Simulation summary

compound & case & method & remark & Cl 2p3/2 core ionization energy (relative to the vacuum level of the surface with no adsorbate, calibrated using one experimental peak) [eV] \\
\hline
amorphous SiO$_{2}$ surface at a coverage of 4.1 OH per nm² & Cl atom (in Cl3Ta; bonded to Ta; accepting an H bond from O; Cl-Ta 2.33 Å; one of 2 alike) of the adsorbed product of the step O-H* + O-TaCl4* → (O)2TaCl3* + HCl (earlier: TaCl5 binds at O-H and loses Cl as HCl), surface coverage 0.69 nm⁻² & HSE06 ΔSCF on r²SCAN+rVV10 geometries & its lab check passed, but had no case like this; one small patch, and a learned potential made the glass; the surface is metastable, as it has a lower form; the product may have lower forms & 205.56 \\